DFT results

An O atom (bonded to 2 Ga and 1 Zn at 1.83 to 2.03 Å) in amorphous InGaZnO4 quenched at 270 K/ps (melt-quench model no. 8, without defects) was studied in r2SCAN with semicore states (remark: such values missed their lab check; a learned potential made the glass), where its C_Q (e²qQ/h) of ¹⁷O equals 4.25 MHz.
Within r²SCAN, a vacant oxygen site (Va_O) in alpha-quartz silica (q = 0) (remark: the vacancy's electrons may be shared out unevenly) is found to have a Bader effective charge of an individual Si atom at a distance of 1.2 Å from the defect center of 2.46 e, a Bader effective charge of an individual Si atom at a distance of 1.4 Å from the defect center of 2.43 e, a Bader effective charge of an individual O atom at a distance of 2.1 Å from the defect center of -1.63 e, a ⟨q_Bader⟩ over 3 O atoms at 2.4 Å from the defect centre of -1.62 e, a Bader effective charge of an individual O atom at a distance of 2.5 Å from the defect center of -1.61 e and a Bader effective charge of an individual O atom at a distance of 2.6 Å from the defect center of -1.62 e.